michenerite (BiPdTe), (100) slab / r2SCAN+rVV10 / surface energy per unit area: 0.65 J m-2
Cu$_{10}$Hg$_{3}$Zn$_{2}$Sn$_{5}$S$_{20}$ in C2, monoclinic / r2SCAN / G-modulus: 27 GPa / Young's modulus (Y): 73 GPa